Within r2SCAN+rVV10, Br₆CeLiRb (P-31c, No. 163) is found to have an energy separation ΔE to the next valence band of 0.00 eV.
BiCl₃ (Pnma, No. 62) was studied in r2SCAN+rVV10, where its energy separation ΔE to the next valence band equals 0.00 eV.
Within r2SCAN, Na2BaSiO4 (I-42m) is found to have an energy separation ΔE to the next valence band of 0.13 eV.
Within r2SCAN+rVV10, K₃S₃Tl (C2/m, No. 12) is found to have an energy separation ΔE to the next valence band of 0.00 eV.
Within r2SCAN, Na2LiAlF6 (P21/c) is found to have an energy separation ΔE to the next valence band of 0.00 eV.
OSiY (R-3m, No. 166) was studied in r2SCAN, where its energy separation ΔE to the next valence band equals 0.74 eV.
Within r2SCAN, Na2HoSbS4 (P2/m) is found to have an energy separation ΔE to the next valence band of 1.54 eV.
Within r2SCAN+rVV10, BiLa₃Se₆ (Cmc2₁, No. 36) is found to have an energy separation ΔE to the next valence band of 0.00 eV.
C7H12O10SZn (Cc) was studied in r2SCAN+rVV10, where its energy separation ΔE to the next valence band equals 0.00 eV.
Within r2SCAN, F₆LiNaSn (P-31c, No. 163) is found to have an energy separation ΔE to the next valence band of 0.00 eV.
CuInGeSe4 (I-4) was studied in r2SCAN+rVV10, where its energy separation ΔE to the next valence band equals 0.00 eV.
Within r2SCAN, La₂O₆Te (P321, No. 150) is found to have an energy separation ΔE to the next valence band of 0.00 eV.
Sr2In3PaSe6 (C2/m) was studied in r2SCAN+rVV10, where its energy separation ΔE to the next valence band equals 0.40 eV.
Within r2SCAN+rVV10, FrSe₄Y (P4/nbm, No. 125) is found to have an energy separation ΔE to the next valence band of 0.73 eV.
Within r2SCAN+rVV10, Rb2GeAs2Se6 (P-3) is found to have an energy separation ΔE to the next valence band of 0.07 eV.
F₂IRbZn (Cmcm, No. 63) was studied in r2SCAN+rVV10, where its energy separation ΔE to the next valence band equals 0.00 eV.
HgLa₂O₂S₂ (P4₂/nmc, No. 137) was studied in r2SCAN, where its energy separation ΔE to the next valence band equals 0.00 eV.
F₈Rb₂Ti (C2/m, No. 12) was studied in r2SCAN, where its energy separation ΔE to the next valence band equals 0.01 eV.
BiMgO₅P (P2₁/c, No. 14) was studied in r2SCAN, where its energy separation ΔE to the next valence band equals 0.00 eV.
C₁₂H₁₃B₂N (P-1, No. 2) was studied in r2SCAN+rVV10, where its energy separation ΔE to the next valence band equals 0.33 eV.
InK₃Se₃ (C2/m, No. 12) was studied in r2SCAN+rVV10, where its energy separation ΔE to the next valence band equals 0.05 eV.
Within r2SCAN, GeSi₃ (P-4m2, No. 115) is found to have an energy separation ΔE to the next valence band of 0.00 eV.
SSe (P1, No. 1) was studied in r2SCAN+rVV10, where its energy separation ΔE to the next valence band equals 0.84 eV.
Within r2SCAN+rVV10, Mg₂PoS (I-42d, No. 122) is found to have an energy separation ΔE to the next valence band of 0.02 eV.
Br₄FK₅ (I4/mmm, No. 139) was studied in r2SCAN+rVV10, where its energy separation ΔE to the next valence band equals 0.00 eV.
Within r2SCAN+rVV10, Cs3Na3Bi2 (P3m1) is found to have an energy separation ΔE to the next valence band of 0.00 eV.
O₃SiSr (P-1, No. 2) was studied in r2SCAN, where its energy separation ΔE to the next valence band equals 0.13 eV.
Ag₂F₆Si (C2/m, No. 12) was studied in r2SCAN, where its energy separation ΔE to the next valence band equals 0.01 eV.
Within r2SCAN, ErNa₂S₄Sb (P2/m, No. 10) is found to have an energy separation ΔE to the next valence band of 1.17 eV.
Within r2SCAN+rVV10, Br₃ClMgRb₂ (Immm, No. 71) is found to have an energy separation ΔE to the next valence band of 0.07 eV.
Within r2SCAN, GaHfLiNi (F-43m, No. 216) is found to have an energy separation ΔE to the next valence band of 0.44 eV.
Within r2SCAN+rVV10, C₅H₁₂CdCl₃N (Cc, No. 9) is found to have an energy separation ΔE to the next valence band of 0.00 eV.